| Compound | Space group | Theory | Volume [Å³/atom] |
|---|---|---|---|
| LaBiO4 | C2/c | r2SCAN meta-GGA | 14.9 |